Computed values

r2SCAN run on ordered In₀.₅Ga₀.₅As₀.₅P₀.₅ (space group I2₁2₁2₁) (remark: doubtful: it includes the strain energy of another functional's geometry) finished: excess enthalpy over a mechanical mixture of P4̄m2 InGaAs₂ and P4̄m2 InGaP₂ = 3.014 meV per atom